DFT results

compound	space group	case	method	remark	binding energy to the dislocation (positive if they attract, Fermi level 0.16 eV above the valence band) [eV]	binding energy to the dislocation (positive if they attract, Fermi level 1.11 eV above the valence band) [eV]
Si (elemental silicon)	#227	Al_Si at the 30° Shockley partial, Burgers vector 1/6⟨112⟩, line along ⟨110⟩, glide plane (111), core structure: glide set, with its core atoms paired along the line, one defect per 15.4 Å of line	HSE06 on r2SCAN geometries	the same calculation in r2SCAN missed its lab check	0.38	0.35